1. FeV$_2$O$_6$ in C2/c, no. 15: r2SCAN+U crystallographic density D$_x$ 2.86 g/cm³, energy relative to competing phases 59 meV atom⁻¹
2. Sn2BNSe2 in P21: r2SCAN+rVV10 crystallographic density D$_x$ 5.04 g/cm³, energy relative to competing phases 39 meV atom⁻¹, cohesive energy per atom 4.66 eV/atom
3. Nd$_4$Cd$_{15}$S$_{21}$ in Cm, no. 8: r2SCAN crystallographic density D$_x$ 4.63 g/cm³, energy relative to competing phases 29 meV atom⁻¹
4. Sn$_2$GeI$_6$ in R-3, no. 148: r2SCAN+rVV10 crystallographic density D$_x$ 5.08 g/cm³, energy relative to competing phases 4 meV atom⁻¹, cohesive energy per atom 2.64 eV/atom
5. HfTi$_2$GeO$_8$ in I-42m, no. 121: r2SCAN crystallographic density D$_x$ 6.53 g/cm³, cohesive energy per atom 6.55 eV/atom
6. BaMn$_2$V$_2$O$_8$ in R-3, no. 148: r2SCAN+U crystallographic density D$_x$ 4.58 g/cm³, energy relative to competing phases 12 meV atom⁻¹
7. ordered Ta$_{0.75}$Nb$_{0.25}$C in Cmmm, no. 65: r2SCAN crystallographic density D$_x$ 12.74 g/cm³, energy relative to competing phases 9 meV atom⁻¹, cohesive energy per atom 8.27 eV/atom, D(E$_F$) 0.31 per eV per atom
8. Ir$_2$S$_3$ in Pbcn, no. 60: r2SCAN crystallographic density D$_x$ 10.10 g/cm³, energy relative to competing phases -18 meV atom⁻¹, cohesive energy per atom 5.13 eV/atom [experiment: density 10.2 g/cm³ (orthorhombic, 298 K), cohesive energy 5.06 eV per atom]
9. TaReNiB2 in Imm2: PBEsol crystallographic density D$_x$ 14.45 g/cm³, energy relative to competing phases -40 meV atom⁻¹, D(E$_F$) 0.24 per eV per atom
10. Mn$_2$FeCo$_2$ in I4/mmm, no. 139: r2SCAN crystallographic density D$_x$ 7.82 g/cm³, energy relative to competing phases 19 meV atom⁻¹, cohesive energy per atom 4.32 eV/atom, D(E$_F$) 0.18 per eV per atom
11. Ta$_4$CoGe in Cmme, no. 67: r2SCAN crystallographic density D$_x$ 14.71 g/cm³, energy relative to competing phases 59 meV atom⁻¹, cohesive energy per atom 7.02 eV/atom, D(E$_F$) 0.65 per eV per atom
12. Lu$_3$VO$_7$ in C2/m, no. 12: r2SCAN crystallographic density D$_x$ 7.73 g/cm³, energy relative to competing phases 49 meV atom⁻¹, cohesive energy per atom 6.89 eV/atom
13. Tb$_4$Ga$_2$O$_9$ in P2$_1$/c, no. 14: r2SCAN crystallographic density D$_x$ 7.17 g/cm³, energy relative to competing phases 32 meV atom⁻¹
14. Fe$_3$Al$_4$Ti$_9$N$_{16}$ in P3m1, no. 156: r2SCAN crystallographic density D$_x$ 4.85 g/cm³, energy relative to competing phases 43 meV atom⁻¹, cohesive energy per atom 6.10 eV/atom, D(E$_F$) 0.27 per eV per atom
15. HfNb$_7$Mo$_4$ in P-3m1, no. 164: PBEsol crystallographic density D$_x$ 9.94 g/cm³, D(E$_F$) 1.03 per eV per atom
16. PaNi$_4$As$_2$ in P4$_2$/mnm, no. 136: r2SCAN crystallographic density D$_x$ 10.41 g/cm³, energy relative to competing phases -6 meV atom⁻¹, cohesive energy per atom 4.94 eV/atom, D(E$_F$) 0.61 per eV per atom